{"compound": "wurtzite gallium nitride", "system": "B_Ga-Fe_Ga pair, charge 0, spin 5/2, about C1 symmetry, nucleus: Ga with 4 N at 1.94 to 1.95 Å, 3.22 Å from the atom with the most spin", "method": "DD-PBE0 on HSE06 geometries", "remark": "the isotropic part lacks core polarization", "⁶⁹Ga isotropic hyperfine coupling [MHz]": 7.62, "dipolar hyperfine coupling T(⁶⁹Ga) (A∥ = A_iso + 2T) [MHz]": 1.06}